Within PET-OMAD-S (machine-learned potential), Sr₂RuGa (R3m) (pressure: 1.5 GPa) is found to have a lowest optical phonon frequency at Γ (imaginary shown as negative) of 71.86 cm-1.